DFT results

methylated a-SiO2 slab modeling SiOCH, bearing 2.8 Si-CH3 groups and 1.4 OH groups per nm², reaction O-H* + MoO2Cl2 → O-MoO2Cl* + HCl at a full inhibitor layer of trimethoxy(propyl)silane (bound by Si(nPr)(OMe)3 + H* → SiC5H13O2* + CH4O; 0.7 per nm²), 1.45 nm² cell, gas at 10 Pa / transition-state theory on rev-vdW-DF2//r²SCAN+rVV10 (remark: not checked against measurements; one patch of a glass that a learned potential made; the slab may have a lower form; with estimated vibrations) / Arrhenius activation energy of the reaction from the adsorbed state (400 °C): 1.13 eV / log10 of the rate constant of the reaction from the adsorbed state in s⁻¹ (400 °C): 4.8 / log10 of the reverse rate constant in s⁻¹ (400 °C): 8.0 / log10 of the reaction probability per collision (400 °C): -10.4
monoclinic InGaZnO4 (IGZO) [#10], Zn_Ga–Hf_In complex, with its cations ordered, in its lowest form at each charge / HSE06 hybrid DFT (remark: the supercell may bias an open shell's anisotropy; not checked against measurements) / transition level above the valence band top at a hydrostatic volume change of -1.5% (+1/0): 0.399 eV / transition level above the valence band top at a hydrostatic volume change of +1.5% (+1/0): 0.466 eV / transition level above the valence band top at -2% biaxial strain in the (001) plane (+1/0): 0.489 eV / transition level above the valence band top at +2% biaxial strain in the (001) plane (+1/0): 0.341 eV / transition level above the valence band top at -1% strain under uniaxial stress along [100] (+1/0): 0.431 eV / transition level above the valence band top at +1% strain under uniaxial stress along [100] (+1/0): 0.439 eV